Calculated properties

[LAK] As2W in No. 12, Ge replacing As (6-fold site), on 1 of 24 sublattice sites: density of states within about 0.4 eV of the Fermi level = 0.353 states/eV per atom
[rVV10] NbWMo2Te8 in P-6m2, S substituting for Te (site 1 of 4), 1 in 32 (remark: doubtful: the cells may differ in a second way, such as a distortion that only some of them made, so their differences needn't come from the stated change): density of states within about 0.4 eV of the Fermi level = 0.350 states/eV per atom